{"compound": "TiV5Sn2", "space_group": "P-4m2", "system": "Ge substituting for Sn, 1 in 8", "method": "hybrid DFT (HSE06)", "density of states within about 0.4 eV of the Fermi level [states/eV per atom]": 0.794}
{"compound": "Mg7Pd2Ag", "space_group": "P3m1", "method": "DFT (PBEsol)", "formation energy [eV/atom]": -0.28}
{"compound": "Ge2SSe", "space_group": "Pmc21", "system": "free-standing 2D crystal, 1-layer", "method": "DFT (LDA)", "cleavage energy [J/m2]": 0.49}
{"compound": "In8P7Sb", "space_group": "R3m", "system": "neutral Sb-on-P antisite (site 6 of 7), 48-atom cell, from the pure elements", "method": "DFT (LDA)", "remark": "doubtful: it includes the strain energy of another functional's geometry", "formation energy [eV]": 0.19}
{"compound": "Au12CuIn3", "space_group": "Amm2", "system": "neutral indium-site vacancy (site 2 of 2), 32-atom cell, μi = μi(pure element)", "method": "hybrid DFT (HSE06)", "remark": "doubtful: it includes the strain energy of another functional's geometry", "formation energy [eV]": 1.25}
{"compound": "RuNi4Si10", "space_group": "C2/m", "method": "r2SCAN-L", "density of states within about 0.4 eV of the Fermi level [states/eV per atom]": 0.260}
{"compound": "CdZn2S3 (010)", "space_group": "Cc", "system": "11.7 Å slab", "method": "PBEsol+D3(BJ)", "remark": "doubtful: it includes the strain energy of another functional's geometry", "surface energy [J/m2]": 0.81}
{"compound": "SrPdAuGa2", "space_group": "Cmme", "system": "platinum-on-palladium substitution, substitution level 1/6", "method": "BEEF-vdW", "density of states within about 0.4 eV of the Fermi level [states/eV per atom]": 0.494}